Simulation summary

formula, case, method, remark, "net Bader charge of the core-ionized hafnium atom, core-hole charge included [e]"
fluorinated m-HfO2(-111) at a coverage of 18.3 F atoms nm⁻², "surface Hf atom (bonded to 3 O, 4 F and H; 2.2 Å below the adsorbate-free surface's top heavy atom) beside intact adsorbed SiH3(NiPr2), 0.76 nm⁻² coverage", r²SCAN on r²SCAN+rVV10 geometries, "the surface is metastable, as it has a lower form; a bond of the surface opens; less sure, as electrons probably drifted into a level that the hole pulls down", 2.72